First-principles data

| Formula | Space group | System | Method | Remark | Substitution energy [eV] |
|---|---|---|---|---|---|
| Si3C | P3m1 | N substituting for C, 1 in 9 | LDA | doubtful: it includes the strain energy of another functional's geometry | -0.89 |
| AgAlO2 | P63/mmc | Cl substituting for O, 1 in 16 | PW91 | doubtful: it includes the strain energy of another functional's geometry | 3.87 |
| wurtzite ZnS | P6_3mc | P substitutional on S, 1 in 18 | MACE-MPA-0 (machine-learned potential) | - | 1.60 |
| tetragonal LaBC | I4mm | Ca substitutional on La, 1 in 8 | PBEsol | - | 1.37 |
| hexagonal SiGe | P-6m2 | B substitutional on Si (next to 4 Si), 1 in 16 | PBE | - | 0.80 |
| tetragonal ReTi2B2 | P4/mbm | Cr substitutional on Re, 1 in 6 | MACE-MPA-0 (machine-learned potential) | - | 0.87 |
| monoclinic MgCaC2N4 | C2/m | Na substitutional on Ca, 1 in 4 | PBEsol | - | 3.81 |
| rhombohedral InSbSTe2 | R3m | Se substitutional on Te (next to 3 Sb), 1 in 14 | r2SCAN+D4 | doubtful: it includes the strain energy of another functional's geometry | -0.20 |
| hexagonal PtBaSb | P-6m2 | Bi substitutional on Sb, 1 in 8 | PET-OMat-S (machine-learned potential) | - | 0.61 |
| monoclinic Al3Ga2 | C2/m | Li substitutional on Ga, 1 in 12 | r2SCAN+D3(BJ)-ATM | doubtful: it includes the strain energy of another functional's geometry | -0.75 |
| triclinic Bi2AlGa | P1 | As substitutional on Bi (site 6 of 6), 1 in 12 | PBE+D3(BJ) | doubtful: it includes the strain energy of another functional's geometry | -0.77 |
| Ba3Al3SiGe2 | R32 | As substituting for Si, 1 in 4 | PET-OMAD-S (machine-learned potential) | - | -0.65 |
| In3AlO6 | R3 | Cd substituting for In (site 3 of 3), 1 in 12 | MACE-MPA-0 (machine-learned potential) | - | 1.63 |
| HfTi3 | P4/mmm | Ta substituting for Hf, 1 in 8 | PBE | - | 0.08 |
| trigonal NbHf5CN5 | P3m1 | vanadium substitutional on Hf (site 4 of 5), 1 in 15 | PBE | - | 1.54 |
| L12 Pt3V | - | Ta substitutional on vanadium, 1 in 8 | r2SCAN | doubtful: it includes the strain energy of another functional's geometry | -0.91 |
| rhombohedral PdCaBr6 | R-3 | Pt substitutional on Pd, 1 in 4 | r2SCAN | doubtful: it includes the strain energy of another functional's geometry | -0.36 |
| TaNbN | P31m | O substituting for N (site 1 of 2), 1 in 9 | MACE-MPA-0 (machine-learned potential) | - | -0.13 |
| trigonal Sn2S3Se | P3m1 | Bi substitutional on Se, 1 in 4 | PBE+D3(BJ) | doubtful | 1.25 |
| Hf5Si3N | P63/mcm | Ti substituting for Hf (8-fold site), 1 in 20 | MACE-MPA-0 (machine-learned potential) | - | -0.21 |
| tetragonal SnScSe2I | I-4m2 | Li substitutional on Sn, 1 in 5 | vdW-DF-cx | doubtful: it includes the strain energy of another functional's geometry | -1.42 |
| cubic PtCs2H6 | Fm-3m | Cr substitutional on Pt, 1 in 4 | PBE | doubtful: it includes the strain energy of another functional's geometry | 4.49 |
| Mo3VS8 | Imm2 | Nb substituting for Mo (site 2 of 2), 1 in 6 | SevenNet-0 (machine-learned potential) | doubtful: it includes the strain energy of another functional's geometry | -0.24 |
| WMo3S8 | Pmm2 | In substituting for Mo (site 3 of 3), 1 in 6 | PET-OMat-S (machine-learned potential) | doubtful: it includes the strain energy of another functional's geometry | 4.86 |